Simulation summary

Compound & System & Method & Remark & Spin-up minus spin-down s-electron count in the atomic PAW sphere [electrons] & p-projected spin density integrated over the atomic PAW sphere [electrons] & Spin-up minus spin-down d occupation in the atom's PAW sphere [electrons] \\
\hline
low-density amorphous InGaZnO4 (4.75 g/cm³) & Zn atom (neighbours O at 1.89, 1.90 and 2.04 Å; nearest metal In at 2.83 Å; 1.87 Å from the defect) at an O vacancy (charge +1; the missing O was bonded to 1 In, 1 Ga and 1 Zn; nearest metals Zn at 1.9 Å, In at 2.1 Å, Ga at 2.1 Å, Ga at 3.1 Å and Zn at 3.7 Å) & HSE06 on r2SCAN geometries & a learned potential made the glass; this form is never the stable one in HSE06 & 0.017 & 0.022 & 0.012 \\